Calculated properties

When the Ga2S3 analogue of monolayer α-In2Se3 (at -2% biaxial strain, uniform polarization reversal at fixed lattice, starting with the fourfold metal below and sixfold above, s is the path length over all atoms) is calculated with r²SCAN+rVV10 (remark: not checked against measurements), the height of the middle anion above the metals' mean at s = 0.29 Å is 0.31 Å, the height of the middle anion above the metals' mean at s = 0.57 Å is 0.29 Å, the height of the middle anion above the metals' mean at s = 0.84 Å is 0.26 Å, the height of the middle anion above the metals' mean at s = 1.12 Å is 0.20 Å, the height of the middle anion above the metals' mean at s = 1.39 Å is 0.14 Å and the height of the middle anion above the metals' mean at s = 1.64 Å is 0.07 Å.